Hf5In (P4/mmm), (110) surface, 4.4 Å film
functional: hybrid DFT (HSE06)
remark: doubtful: it includes the strain energy of another functional's geometry
specific surface energy: 1.54 J/m²

TiCoSi4 (R-3m), (11-20) surface, 7.2 Å film
functional: DFT (LDA)
remark: doubtful: it includes the strain energy of another functional's geometry
specific surface energy: 2.02 J/m²

Ti3VC2Sb2 (No. 156), (11-20) facet, 8.0 Å film
functional: DFT (LDA)
remark: doubtful: it includes the strain energy of another functional's geometry
specific surface energy: 2.09 J/m²

Cd3Hg2SeTe4 (R3m), (11-20) surface, 6.8 Å film
functional: hybrid DFT (HSE06)
specific surface energy: 0.21 J/m²

TiCrC (No. 160), (11-20) facet, 8.9 Å film
functional: DFT (LDA)
remark: doubtful: it includes the strain energy of another functional's geometry
specific surface energy: 3.25 J/m²

La3IrPd2Sn3 (No. 189), (10-10) facet, 13.1 Å film
functional: DFT-PBEsol
specific surface energy: 1.18 J/m²

GaNbO4 (No. 30), (010) facet, 9.3 Å film
functional: WC
remark: doubtful: it includes the strain energy of another functional's geometry
specific surface energy: 1.57 J/m²

Sr2CeO4 (Pbam), (100) surface, 6.1 Å film
functional: r2SCAN+D3(BJ)
remark: doubtful: it includes the strain energy of another functional's geometry
specific surface energy: 1.40 J/m²

Ru2NiAl2 (I4mm), (110) surface, 6.2 Å film
functional: DFT-PBEsol
specific surface energy: 2.21 J/m²

MoSi2-type Au2Al (No. 139), (101) facet, 6.2 Å film
functional: EAM (force field)
specific surface energy: 1.08 J/m²

NbPt2 (No. 139), (110) facet, 7.2 Å film
functional: DFT (r2SCAN)
specific surface energy: 1.79 J/m²

CaZrNi2Sb2 (No. 160), (11-20) facet, 4.3 Å film
functional: SevenNet-l3i5 (machine-learned potential)
specific surface energy: 1.03 J/m²

hexagonal BaBr2 (P-62m), (10-10) surface, 14.6 Å film
functional: DFT (r2SCAN)
specific surface energy: 0.24 J/m²

Pd2NiAu (No. 166), (11-20) facet, 5.5 Å film
functional: DFT-PBEsol
specific surface energy: 1.80 J/m²

IrNiCu2 (No. 99), (110) facet, 3.7 Å film
functional: DFT-PBEsol
specific surface energy: 2.47 J/m²

MgCdZn2Te4 (No. 160), (11-20) facet, 6.6 Å film
functional: r2SCAN+D3(BJ)-ATM
remark: doubtful: it includes the strain energy of another functional's geometry
specific surface energy: 0.41 J/m²

TlTaSe3 (Pnma), (010) surface, 7.2 Å film
functional: TM
remark: doubtful: it includes the strain energy of another functional's geometry
specific surface energy: 0.32 J/m²

fergusonite LuNbO4 (No. 15), (110) facet, 4.7 Å film
functional: MACE-MPA-0 (machine-learned potential)
specific surface energy: 1.03 J/m²

Sc3C (No. 166), (11-20) facet, 6.5 Å film
functional: hybrid DFT (HSE06)
remark: doubtful: it includes the strain energy of another functional's geometry
specific surface energy: 1.50 J/m²

LaPtAlSi2 (No. 107), (100) facet, 8.7 Å film
functional: BEEF-vdW
remark: doubtful: it includes the strain energy of another functional's geometry
specific surface energy: 1.06 J/m²

Ti3AuAl2 (No. 123), (110) facet, 4.0 Å film
functional: hybrid DFT (HSE06)
remark: doubtful: it includes the strain energy of another functional's geometry
specific surface energy: 1.80 J/m²

Ca2LaNi (P4mm), (110) surface, 10.0 Å film
functional: MACE-MPA-0 (machine-learned potential)
specific surface energy: 0.48 J/m²

BeHg3S4 (No. 121), (100) facet, 14.0 Å film
functional: N12
remark: doubtful: it includes the strain energy of another functional's geometry
specific surface energy: 0.43 J/m²

CaRh2GaGe (No. 129), (100) facet, 6.2 Å film
functional: PET-OMAD-S (machine-learned potential)
specific surface energy: 1.29 J/m²

Ti2CoNi2Si4 (No. 156), (11-20) facet, 3.8 Å film
functional: r2SCAN+rVV10
specific surface energy: 2.29 J/m²

CoOsF6 (R-3), (11-20) surface, 5.2 Å film
functional: CHGNet 0.3.0 (machine-learned potential)
specific surface energy: 0.67 J/m²

Ca2ScO3 (No. 71), (001) facet, 19.7 Å film
functional: HSE03
remark: doubtful: it includes the strain energy of another functional's geometry
specific surface energy: 0.53 J/m²

SrCrF6 (No. 166), (11-20) facet, 10.7 Å film
functional: MACE-MPA-0 (machine-learned potential)
specific surface energy: 0.01 J/m²

FePt2Ni (No. 119), (100) facet, 9.3 Å film
functional: DFT (LDA)
remark: doubtful: it includes the strain energy of another functional's geometry
specific surface energy: 2.55 J/m²

fluorite-type HgF2, (110) facet, 21.5 Å film
functional: MACE-MPA-0+D3(BJ) (machine-learned potential)
specific surface energy: 0.56 J/m²

TaRuSi (No. 62), (010) facet, 3.8 Å film
functional: hybrid DFT (HSE06)
remark: doubtful: it includes the strain energy of another functional's geometry
specific surface energy: 2.83 J/m²

B19′ NiTi, (001) facet, 18.6 Å film
functional: r2SCAN+rVV10
remark: doubtful: it includes the strain energy of another functional's geometry
specific surface energy: 2.11 J/m²